Computed values

Q: What does HSE06 give for a Si atom (bonded to 3 Si at 2.33 to 2.40 Å; 0.0 Å from the defect's centre; 0.6 Å into the Si from the interface) at a Si dangling bond (backed by three Si) (charge 0; spin moment 1 μB; 0.6 Å into the Si from the interface) in a stack of HfSiO$_4$/Si(001) (remark: one small model of the interface)?
A: The ground-state intrinsic atomic orbital charge q$_{IAO}$ of Si is -0.04 e.